monoclinic Al$_{2}$As$_{2}$In$_{3}$Sb$_{3}$ [No. 8]
functional: hybrid DFT (HSE06)
d$_{min}$(In–first shell): 2.647 Å
maximum distance from In to its first-shell neighbors: 2.823 Å

monoclinic Au$_{2}$InPd$_{7}$Sn$_{2}$ [No. 8]
functional: DFT (r2SCAN)
d$_{min}$(In–first shell): 2.744 Å
maximum distance from In to its first-shell neighbors: 3.225 Å

monoclinic Cs$_{2}$InSb [No. 11]
functional: hybrid DFT (HSE06)
d$_{min}$(In–first shell): 2.930 Å
maximum distance from In to its first-shell neighbors: 2.930 Å

Sr4Ni3PdIn4 [Pm]
functional: DFT (r2SCAN)
d$_{min}$(In–first shell): 2.685 Å
maximum distance from In to its first-shell neighbors: 2.894 Å